{"formula": "S3 Si1 Te3 Y8", "sg": "R3̄m", "xc": "r2SCAN+rVV10", "absorption of a small sphere in water (400 to 700 nm) [μm²/μm³]": 23, "absorption of a small sphere in water (700 to 1350 nm) [μm²/μm³]": 11}
{"formula": "Bi3 S4", "sg": "C2/m", "xc": "r2SCAN+rVV10", "absorption of a small sphere in water (400 to 700 nm) [μm²/μm³]": 7.3, "absorption of a small sphere in water (700 to 1350 nm) [μm²/μm³]": 5.5}